Simulation summary

Formula; Theory; Remark; Hole barrier from the lower sheet into the upper [eV]
PtSe2 on GaGeTe; r2SCAN+rVV10 with HSE06 band edges; this method failed a lab check: barrier for holes; 0.461
bilayer with MoSSe on top of MoTeS; r2SCAN+rVV10 with HSE06 band edges; this method failed a lab check: barrier for holes; -0.590
MoSe2 on SiH; r2SCAN+rVV10 with HSE06 band edges; this method failed a lab check: barrier for holes; 0.0584
bilayer with MoSeTe on top of MoxW1−xS2 (x = 0.5); r2SCAN+rVV10 with HSE06 band edges; this method failed a lab check: barrier for holes; -1.01
bilayer with HfSe3 on top of Bi2Te3; r2SCAN+rVV10 with HSE06 band edges; this method failed a lab check: barrier for holes; 0.0955
bilayer with PtO2 on top of WSe2; r2SCAN+rVV10 with HSE06 band edges; this method failed a lab check: barrier for holes; 2.81
bilayer with ZrNI on top of SbI3; r2SCAN+rVV10 with HSE06 band edges; this method failed a lab check: barrier for holes; -1.07
ZrSe3 on ZrNCl; r2SCAN+rVV10 with HSE06 band edges; this method failed a lab check: barrier for holes; -1.62
bilayer with InOBr on top of phosphorene; r2SCAN+rVV10 with HSE06 band edges; this method failed a lab check: barrier for holes; 2.56
bilayer with arsenene on top of SnSe; r2SCAN+rVV10 with HSE06 band edges; this method failed a lab check: barrier for holes; 0.930
bilayer with MoSeTe on top of In2Se3-tet; r2SCAN+rVV10 with HSE06 band edges; this method failed a lab check: barrier for holes; -0.471
bilayer with MgCl2 on top of GaS; r2SCAN+rVV10 with HSE06 band edges; this method failed a lab check: barrier for holes; 2.40
bilayer with ZrNI on top of SnSe2; r2SCAN+rVV10 with HSE06 band edges; this method failed a lab check: barrier for holes; -1.12
YOI on CdPSe3; r2SCAN+rVV10 with HSE06 band edges; this method failed a lab check: barrier for holes; 0.632
MoSi2N4 on HfSeS; r2SCAN+rVV10 with HSE06 band edges; this method failed a lab check: barrier for holes; -0.191
MgAl2S4 on PtTeSe; r2SCAN+rVV10 with HSE06 band edges; this method failed a lab check: barrier for holes; 0.347